SrLa8Co2 (C2/m) was studied in DFT-r2SCAN, where its E_form equals 0.04 eV atom⁻¹.

AlWNb₁₄ (P4/mmm, no. 123) was studied in DFT-r2SCAN, where its electric field gradient Vzz at W equals 4.33 ×10²¹ V/m², its EFG asymmetry parameter η at the W site equals 0.00, its electric field gradient Vzz at Al equals -0.08 ×10²¹ V/m², its EFG asymmetry parameter η at the Al site equals 0.00, its Al quadrupolar coupling constant CQ (absolute value) equals 0.271 MHz and its highest Al NQR frequency equals 0.081 MHz.

Within DFT-r2SCAN, Au₃Pd₄Nb (I4/mmm, no. 139) is found to have an intraband plasma frequency of 3.51 eV, an rms band velocity at the Fermi level of 3.91 ×10⁵ m/s, a resistivity–mean free path product (ρλ) of 17.5 ×10⁻¹⁶ Ω m², a minimum plasma frequency of 2.34 eV, a max. plasma freq. of 3.97 eV and a resistivity scaling figure of merit ρλ for the best axis of 13.4 ×10⁻¹⁶ Ω m².

La3Ni2Zn7 (R-3m) was studied in DFT-r2SCAN, where its g(EF) equals 0.46 per eV per atom.

InAuBa₂ (P4/mmm, no. 123) was studied in DFT-r2SCAN, where its hyperbolic window width equals 0.00 eV and its average interband contribution to Im(ε) in the 800–2500 nm range equals 28.

Within DFT-r2SCAN, Bi₂AuRh₂ (P4/mbm, no. 127) is found to have an intraband plasma frequency of 3.17 eV, an rms band velocity at the Fermi level of 3.56 ×10⁵ m/s, a resistivity–mean free path product (ρλ) of 19.6 ×10⁻¹⁶ Ω m², a minimum plasma frequency of 2.44 eV, a max. plasma freq. of 4.26 eV and a resistivity scaling figure of merit ρλ for the best axis of 11.6 ×10⁻¹⁶ Ω m².

Y₂GeCl₂ (R-3m, no. 166) was studied in r²SCAN+rVV10 shifted to the HSE06 gap, where its ordinary index no at 589 nm (E ⊥ c) equals 2.04 and its refractive index along the c axis at 589 nm equals 3.21.

Within DFT-r2SCAN, Ni8Al2As (Immm) is found to have an E_form of -0.30 eV atom⁻¹.

Within r²SCAN+rVV10 shifted to the HSE06 gap, KCs₃Sb₂O₅ (Cm, no. 8) is found to have a lowest photon energy with direct absorption coefficient α_dir ≥ 1 μm⁻¹ of 3.55 eV, a theoretical offset of the absorption onset above the band gap of 0.05 eV, a lowest photon energy with direct absorption coefficient α_dir ≥ 10 μm⁻¹ of 3.97 eV, an α_direct at λ = 589 nm of 0.00 per μm and an ideal solar cell efficiency η (thickness L = 0.5 μm, direct absorption) of 1.0 %.

Within DFT-r2SCAN, Ni₂Mg₃Ca (P6/mmm, no. 191) is found to have a Ca 3d partial density of states at the Fermi level per eV per Ca atom of 0.48 and a Ni 3d partial density of states at the Fermi level per eV per Ni atom of 0.55.

Within DFT-r2SCAN, Co₂MnY₂ (Immm, no. 71) is found to have a bulk modulus of 82 GPa.

Sr4Mg3 (I4/mmm) was studied in DFT-r2SCAN, where its (ρλ)_max (worst transport axis) equals 22.0 ×10⁻¹⁶ Ω m².